Computed values

At the DFT-r2SCAN level, Au₂AgZn (P4/mmm) (at 16 GPa) shows a density of states within about 0.2 eV of the Fermi level of 0.242 states/eV per atom and a mean Fermi velocity of 12.77 10⁵ m/s.
At the optB86b-vdW level, In2Ga5N4As3 (Cm) (remark: doubtful: it includes the strain energy of another functional's geometry) shows a formation energy of -0.15 eV/atom.